r²SCAN on r²SCAN+rVV10 geometries predicts that a surface Cu atom (bonded to 9 Cu, and to I of the adsorbate; level with the adsorbate-free surface's top heavy atom; one of 6 alike) beside reacted I2 (split into 2 × I (on Cu)) on clean (111) surface of copper (at a coverage of 1.14/nm²) (remark: other products may be lower) has a ground-state Bader charge of Cu of 0.06 e and a net Bader charge of the core-ionized copper atom, core-hole charge included of 0.56 e.